Formula; System; Theory; Remark; Quadrupole coupling C_Q of ⁷¹Ga [MHz]; Field-gradient asymmetry η
non-crystalline InGaZnO4 formed by cooling at 270 kelvin per picosecond; "Ga atom (bonded to 4 O; 3.38 Å from the defect) at interstitial H (charge -1; as H on metal; nearest metals Zn at 1.7 Å, In at 2.0 Å, Zn at 2.1 Å, Ga at 2.7 Å and Ga at 3.4 Å)"; r²SCAN; "such values missed their lab check; a learned potential made the glass; usually not the lowest form at this charge"; 11.7; 0.75